Simulation summary

Ta-doped (10-11)[1-210] symmetric tilt GB in hcp Ru, Ru-site substitution at the loosest site, GB area per solute 0.66 nm² | r²SCAN (remark: this method missed its lab check) | segregation energy from a substitutional site in bulk Ru (negative if bound): -0.37 eV